Sr₃₂Ge₈N₃₁Cl in P1, (11̄0) surface plane by r2SCAN meta-GGA (remark: may be polar) => surface energy per unit area 0.68 J/m^2
Al2O3 in P63/mmc, (10-12) surface by r2SCAN meta-GGA (remark: may be polar) => surface energy per unit area 4.47 J/m^2; vs experiment: Al2O3 (phase not stated): mean surface energy 0.905 J/m² (face)